- interstitial H atom in the vicinity of the a-HfO2/a-In2O3 interface, site in a-HfO2 at 3.4 Å from interface no. 1, bound to 1 O in the +1 state and to 2 Hf in the -1 state: hybrid DFT (HSE06) (remark: one site in one model; one charge is only metastable; its depth differs with its charge; this method missed its lab check) +1/0 trap level above the valence band edge of amorphous In2O3 5.88 eV, energy from the +1/0 transition level up to the amorphous In2O3 CBM -3.84 eV, +1/0 trap level above the valence band edge of amorphous HfO2 6.15 eV, energy from the +1/0 transition level up to the amorphous HfO2 CBM -0.60 eV